DFT results

## SrPdPtGa5 [Imm2]
DFT (r2SCAN) results
Ga 4p orbital occupancy per atom: 2.2
Ga 4p-band center vs. EF (occupied states): -3.58 eV

## Ba2LaIr3O12 [R-3m]
DFT (r2SCAN) results
elastic stiffness constant C11: 208 GPa
elastic stiffness constant C12: 98.1 GPa
elastic stiffness constant C13: 60.9 GPa
elastic stiffness constant C33: 179 GPa
elastic stiffness constant C44: 39.3 GPa
elastic stiffness constant C14: 2.0 GPa